First-principles data

Calculations on cubic CuInCr4S8 in F-43m with PBE (remark: doubtful) yield a N(E) within ~0.4 eV of EF of 0.091 states/eV per atom and a near-EF spin polarization of 45.89 %.
With LDA, we obtain for monoclinic ZrTi2SnTe8 in C2/m a N(E) within ~0.4 eV of EF of 0.518 states/eV per atom.
With WC, we obtain for C14 SrMg2 in P63/mmc a N(E) within ~0.4 eV of EF of 0.737 states/eV per atom.
Calculations on hexagonal NbMo2TaS8 in P-6m2 with LDA (remark: doubtful) yield a N(E) within ~0.4 eV of EF of 0.345 states/eV per atom.
With r2SCAN+rVV10, we obtain for trigonal NbMoSSe3 in P3m1 a N(E) within ~0.4 eV of EF of 0.394 states/eV per atom.
Calculations on orthorhombic IrCu3Al8 in C222 with PW91 yield a N(E) within ~0.4 eV of EF of 0.369 states/eV per atom.
Calculations on monoclinic Ca2FeSbO6 in P21/m (at 3 gigapascals) with PBE (remark: not the ground state) yield a N(E) within ~0.4 eV of EF of 0.202 states/eV per atom, a near-EF spin polarization of -50.40 % and a largest local spin magnetic moment μ_spin of 3.669 μB.
With PBE, we obtain for orthorhombic WMo5C6 in Amm2 a N(E) within ~0.4 eV of EF of 0.213 states/eV per atom.